CdSiAsP in Cc, neutral Cd vacancy; r2SCAN+rVV10 (remark: unsure); change in net spin moment caused by a single vacancy 0.00 μB